Computed values

* baddeleyite (zirconium oxide), pair made of a titanium-on-zirconium substitution and interstitial oxygen, charge -1, spin 1/2, about C1 symmetry, nucleus: O with 3 Zr at 2.05 to 2.18 Å, 2.53 Å from the atom with the most spin: r2SCAN on HSE06 geometries (remark: this charge is never the stable one; in a test radical the isotropic part was over 25% off the all-electron value) isotropic part of the ¹⁷O hyperfine tensor -9.63 MHz, anisotropic ¹⁷O hyperfine coupling constant b (A∥ = a + 2b) -6.80 MHz
* Si–Si oxidation reaction between the HO₂⁻ anion and the Si(SiH₃)(OH)₂–SiH₃ molecular cluster model of silicon in water, no further explicit waters, etchant at 1 mol/L, multistep oxidation: ωB97M-V/SMD//B3LYP-D4 (remark: this method missed its lab check; the change with temperature is unreliable; with so few waters the barrier may be far off) overall free-energy barrier ΔG‡ (80 °C, largest climb from the reactants or any earlier minimum) 25.9 kJ mol⁻¹, log10 of the Eyring rate constant per bond (s⁻¹) at 80 °C and 1 M etchant 9.0
* interstitial O near the interface of amorphous ZrO2 on amorphous Al2O3, 2.7 Å into the amorphous Al2O3 from interface 1, bonded to 1 Al + 1 O at charge +2, bonded to 2 Al + 1 Zr at charge -2, Fermi level at the VBM of amorphous ZrO2, against O2 molecules: HISS (remark: one site in one model; not converged with the cell's size; its depth differs with its charge; not checked against measurements) defect formation energy in charge state -1 3.53 eV
* single rhodium atom on the (100) face of tungsten: r2SCAN+rVV10 (remark: the slab's magnetism may be an artefact) energy change upon incorporation by exchange with a surface atom 0.625 eV
* Ti-substituted Pbca Hf₀.₂₅Zr₀.₇₅O₂ (antipolar orthorhombic), Ti/(all cations) = 3.12%, stress-free, one quasi-random Zr24Hf7TiO64 cell: r2SCAN+rVV10 cell volume per cation 33.29 Å^3
* the reaction Ni(Me-amd)2* + H* → Ni(Me-amd)* + HMe-amd* on Ni/Si-terminated NiSi(111) precovered with 2.6 H per nm², 1.54 nm² cell, HMe-amd: N,N'-dimethylacetamidine, Me-amd: N,N'-dimethylacetamidinate: rev-vdW-DF2 (remark: this method missed its lab check on clean surfaces' barriers; the clean surface's cell may differ in width) coverage-induced shift of the transition-state energy from its clean-surface value, both relative to the gas phase 0.23 eV
* OH-terminated α-cristobalite SiO₂(101) with 4.9 single Si-OH groups per nm², band of the N-N stretch of NH2 bonded to Hf and N (mixed with the wag of NH2 bonded to Hf and N; one mode per cell) at the reacting site after the step O-HfCl3* + N2H4 → O-HfCl2(NHNH2)* + HCl (earlier: HfCl4 binds at O-H and loses Cl as HCl), 1.6 nm² cell: rev-vdW-DF2 (remark: not checked against measurements; the product may have lower forms) infrared intensity per cell for polarization perpendicular to the surface 0.2 km/mol
* SiO₂/Si(001) stack, O atom (bonded to 2 Si at 1.64 to 1.66 Å with an angle of 144°; 3.7 Å from the defect's centre; 0.4 Å into the Si from the interface) at a Si dangling bond (backed by three Si, a model of the Pb1 centre) with added S (charge +1; at the interface) in a stack: PBEsol ΔSCF on HSE06 geometries (remark: atoms' shifts narrowly missed their lab check; one small model of the interface; includes this model's interface dipole) O 1s chemical shift from the average binding energy in the bulk-like region of the amorphous SiO₂ in the absence of the defect -1.01 eV, initial-state contribution to the O 1s core-level shift relative to the mean line position inside defect-free amorphous SiO₂ 0.61 eV, screening contribution to the O 1s binding-energy shift with respect to the average inside the a-SiO₂ without the defect -1.62 eV